{"compound": "tetragonal Sr4As2O(001) covered by tetragonal Fe2B(001)", "method": "r2SCAN+rVV10", "shortest interatomic distance across the interface [Å]": 2.29, "interface dipole [eV]": 3.16}
{"compound": "tetragonal ZnSnP2(100) covered by orthorhombic Y3Ge5(011)", "method": "r2SCAN+rVV10", "remark": "this method failed a lab check: work of separation", "interface separation energy [J/m^2]": 1.21}
{"compound": "rock-salt ThC", "space_group": "Fm-3m, No. 225", "method": "r2SCAN", "shear modulus G [GPa]": 78, "modulus of elasticity in tension [GPa]": 198}
{"compound": "Im-3m W(100) on Fd-3m Gd2Ti2O7(100)", "method": "r2SCAN+rVV10 with HSE06 band edges", "remark": "this method failed a lab check: a barrier's change between two metals on one substrate; 4f levels left out", "E_c − E_F at the interface [eV]": 0.458, "E_F − E_v at the interface [eV]": 4.03}